First-principles data

- NaTaOCl4 (space group C2/m), sheet, 2 layers: MVS (remark: doubtful: the cells may differ in a second way, such as a distortion that only some of them made, so their differences needn't come from the stated change) mean electron effective mass 0.95 electron masses
- monoclinic IrGeSe (space group P21): rev-vdW-DF2 mean electron effective mass 1.19 electron masses
- AuGaTe2 (space group Ibam): HSE06+D3(BJ) mean electron effective mass 0.15 electron masses
- monoclinic AlAgSTe (space group Cc): vdW-DF-cx mean electron effective mass 0.15 electron masses
- monoclinic RhTeBr (space group C2/m), free-standing 2D crystal, 3L: r²SCAN+D3(BJ) mean electron effective mass 0.35 electron masses
- rhombohedral perovskite AlBiO3: r2SCAN mean electron effective mass 0.40 electron masses
- monoclinic Zn2C2P3N (space group Cc): r2SCAN mean electron effective mass 0.86 electron masses
- Rb2CuAuI2Br4 (space group Fmmm): r2SCAN mean electron effective mass 0.29 electron masses